r2SCAN predicts that PuBrF2 (Cmcm) has a heat of formation of -3.44 eV atom⁻¹.
r2SCAN gives orthorhombic La2Zn3Al5 (Ibam, orthorhombic) a heat of formation of -0.49 eV atom⁻¹.
r2SCAN predicts that hexagonal NiPt3 (P6_3/mmc, hexagonal) has a heat of formation of -0.02 eV atom⁻¹.
r2SCAN+rVV10 predicts that rhombohedral Na2TlSbBr6 (R3, rhombohedral) has a heat of formation of -1.15 eV atom⁻¹.
r2SCAN+rVV10 predicts that RbK2LaCl6 (R3) has a heat of formation of -2.48 eV atom⁻¹.
r2SCAN+U predicts that monoclinic RbLiUCl5 (C2/c, monoclinic) has a heat of formation of -2.20 eV atom⁻¹.
r2SCAN+U+rVV10 predicts that triclinic cobalt(II) hexafluoroantimonate (P-1, triclinic) has a heat of formation of -2.46 eV atom⁻¹.
r2SCAN predicts that monoclinic CaLa2Ni4Al2 (C2/m, monoclinic) has a heat of formation of -0.41 eV atom⁻¹.
r2SCAN gives Y2Co2In (Cmmm) a heat of formation of -0.34 eV atom⁻¹.
r2SCAN+U gives monoclinic SrLaCuSbO6 (Pc, monoclinic) a heat of formation of -2.44 eV atom⁻¹.
r2SCAN predicts that orthorhombic ZrIrGa2 (Cmcm, orthorhombic) has a heat of formation of -0.77 eV atom⁻¹.
r2SCAN predicts that DyScO2Se (P21/m) has a heat of formation of -3.35 eV atom⁻¹.
r2SCAN+rVV10 gives monoclinic Na3PaU2Te6 (C2/m, monoclinic) a heat of formation of -1.12 eV atom⁻¹.
r2SCAN+U predicts that LiMnGaF6 (P-31c) has a heat of formation of -3.02 eV atom⁻¹.
r2SCAN+U predicts that monoclinic Eu2Mn(BO3)2 (C2/m, monoclinic) has a heat of formation of -2.88 eV atom⁻¹.
r2SCAN gives tetragonal Ta2MnRu3 (P4/mmm, tetragonal) a heat of formation of -0.43 eV atom⁻¹.
r2SCAN predicts that tetragonal CsAg2CeF8 (I422, tetragonal) has a heat of formation of -2.70 eV atom⁻¹.
r2SCAN predicts that hexagonal Hf6IrSe2 (P-62m, hexagonal) has a heat of formation of -0.75 eV atom⁻¹.
r2SCAN predicts that monoclinic Sc2W3Si4 (P2_1/c, monoclinic) has a heat of formation of -0.59 eV atom⁻¹.
r2SCAN predicts that tetragonal Ca3Pd5Ga2 (P4/mbm, tetragonal) has a heat of formation of -0.72 eV atom⁻¹.
r2SCAN+U predicts that triclinic LaMgFe2O6 (P1, triclinic) has a heat of formation of -2.36 eV atom⁻¹.
r2SCAN predicts that rhombohedral Sc2NSe (R-3m, rhombohedral) has a heat of formation of -1.91 eV atom⁻¹.
r2SCAN predicts that Hf3Ni2PtZn3 (P-62m) has a heat of formation of -0.56 eV atom⁻¹.
r2SCAN predicts that Hf3Zr2Si4 (P21/c) has a heat of formation of -0.92 eV atom⁻¹.